| compound | symmetry | system | functional | remark | result |
|---|---|---|---|---|---|
| Ni3CuAl4 | Im-3m | neutral Ni vacancy, 32-atom cell | r2SCAN meta-GGA | - | average outward relaxation of the first-neighbor shell around the defect -0.035 Å; largest displacement magnitude among host-lattice atoms 0.035 Å |
| Zr2Ta3WC6 | P-3m1 | neutral W-on-Zr antisite, 36-atom cell | r2SCAN meta-GGA | - | average outward relaxation of the first-neighbor shell around the defect -0.040 Å |
| Cu4In3Sn | Pmm2 | neutral Cu vacancy (next to 2 Cu, 3 In and 4 Sn), 32-atom cell | r2SCAN meta-GGA | - | average outward relaxation of the first-neighbor shell around the defect -0.027 Å; largest displacement magnitude among host-lattice atoms 0.078 Å |
| ordered Cd0.5Zn0.5S0.5Se0.5 | Pm, no. 6 | neutral Cd vacancy (site 1 of 4), 32-atom cell | r2SCAN meta-GGA | - | average outward relaxation of the first-neighbor shell around the defect -0.163 Å; largest displacement magnitude among host-lattice atoms 0.216 Å |
| MgIrRhAl | F-43m, no. 216 | neutral Al vacancy, 32-atom cell | r2SCAN meta-GGA | - | average outward relaxation of the first-neighbor shell around the defect 0.007 Å; largest displacement magnitude among host-lattice atoms 0.033 Å |
| SrLaAgSeTe2 | Cmcm, no. 63 | neutral Se vacancy, 36-atom cell | HSE06 hybrid DFT | - | average outward relaxation of the first-neighbor shell around the defect -0.173 Å; largest displacement magnitude among host-lattice atoms 0.847 Å |
| LaYPS | R3m | neutral S vacancy, 52-atom cell | r2SCAN meta-GGA | - | average outward relaxation of the first-neighbor shell around the defect 0.029 Å; largest displacement magnitude among host-lattice atoms 0.047 Å |
| sigma-Ni2P2O7 | P21/c | neutral P vacancy, 44-atom cell | r2SCAN meta-GGA | not the ground state | average outward relaxation of the first-neighbor shell around the defect 0.210 Å; largest displacement magnitude among host-lattice atoms 0.359 Å |
| Ti4WAl2C3 | R3m, no. 160 | neutral W-on-Ti antisite (site 3 of 4), 40-atom cell | r2SCAN meta-GGA | - | average outward relaxation of the first-neighbor shell around the defect -0.008 Å; largest displacement magnitude among host-lattice atoms 0.035 Å |
| Y2MnAsO8 | I-4m2, no. 119 | neutral O vacancy (next to 1 As), 36-atom cell | HSE06 hybrid DFT | - | average outward relaxation of the first-neighbor shell around the defect -0.227 Å; largest displacement magnitude among host-lattice atoms 0.279 Å |
| SrNiGe3 | I4mm, no. 107 | neutral Sr vacancy, 25-atom cell | r2SCAN meta-GGA | - | average outward relaxation of the first-neighbor shell around the defect -0.066 Å; largest displacement magnitude among host-lattice atoms 0.133 Å |
| TiTaMo2Al8 | Imm2 | neutral Al vacancy (next to 6 Al, 3 Mo, 1 Ta and 2 Ti), 36-atom cell | r2SCAN meta-GGA | - | average outward relaxation of the first-neighbor shell around the defect -0.022 Å; largest displacement magnitude among host-lattice atoms 0.136 Å |
| Rb2ThPbS4 | P2/m | neutral Th vacancy, 32-atom cell | r2SCAN meta-GGA | - | average outward relaxation of the first-neighbor shell around the defect 0.400 Å; largest displacement magnitude among host-lattice atoms 0.731 Å |
| Ti4SnC2Se | P-6m2, no. 187 | neutral Ti-on-Sn antisite, 32-atom cell | r2SCAN meta-GGA | - | average outward relaxation of the first-neighbor shell around the defect -0.006 Å; largest displacement magnitude among host-lattice atoms 0.037 Å |
| TiPd14Sn | P4/mmm | neutral Ti-on-Pd antisite (site 3 of 5), 32-atom cell | r2SCAN meta-GGA | - | average outward relaxation of the first-neighbor shell around the defect -0.035 Å; largest displacement magnitude among host-lattice atoms 0.058 Å |
| ordered In0.5Ga0.5S0.125Se0.875 | P1, no. 1 | neutral S-on-Se antisite (site 1 of 7), 32-atom cell | r2SCAN+D3(BJ) | - | average outward relaxation of the first-neighbor shell around the defect -0.041 Å; largest displacement magnitude among host-lattice atoms 0.056 Å |
| ScCu4In3O8 | P2/m, no. 10 | neutral In vacancy (site 2 of 3), 32-atom cell | r2SCAN meta-GGA | - | average outward relaxation of the first-neighbor shell around the defect 0.195 Å; largest displacement magnitude among host-lattice atoms 0.317 Å |
| RbMgBO3 | P2_13, no. 198 | neutral O vacancy, 24-atom cell | r2SCAN meta-GGA | - | average outward relaxation of the first-neighbor shell around the defect -0.122 Å; largest displacement magnitude among host-lattice atoms 0.127 Å |
| Fe3Co2PtNi6 | Pmm2, no. 25 | neutral Ni-on-Fe antisite (next to 2 Co and 10 Ni), 48-atom cell | r2SCAN meta-GGA | - | average outward relaxation of the first-neighbor shell around the defect -0.009 Å; largest displacement magnitude among host-lattice atoms 0.015 Å |
| TiRh5Zn2 | I4/mmm | neutral Ti-on-Zn antisite, 32-atom cell | r2SCAN meta-GGA | - | average outward relaxation of the first-neighbor shell around the defect -0.001 Å; largest displacement magnitude among host-lattice atoms 0.038 Å |
| CaAl2S2Se2 | Cccm, no. 66 | neutral S vacancy, 56-atom cell | HSE06 hybrid DFT | - | average outward relaxation of the first-neighbor shell around the defect -0.176 Å; largest displacement magnitude among host-lattice atoms 0.211 Å |
| ordered Sn0.5Ge0.5Se0.125Te0.875 | P1, no. 1 | neutral Se-on-Ge antisite (site 1 of 4), 32-atom cell | r2SCAN meta-GGA | - | average outward relaxation of the first-neighbor shell around the defect 0.151 Å; largest displacement magnitude among host-lattice atoms 0.429 Å |
| Ca2Pd3Sb4 | I4/mmm | neutral Ca vacancy (12-fold site), 36-atom cell | r2SCAN meta-GGA | - | average outward relaxation of the first-neighbor shell around the defect 0.008 Å; largest displacement magnitude among host-lattice atoms 0.060 Å |
| HfNi6Sn | P4/mmm, no. 123 | neutral Hf vacancy, 32-atom cell | r2SCAN meta-GGA | - | average outward relaxation of the first-neighbor shell around the defect -0.086 Å; largest displacement magnitude among host-lattice atoms 0.094 Å |